Simulation summary

## ordered WSe<sub>0.5</sub>STe<sub>0.5</sub> (Cm, #8), -0.5% uniaxial strain along [001]
HSE results
calculated smallest direct gap: 1.065 eV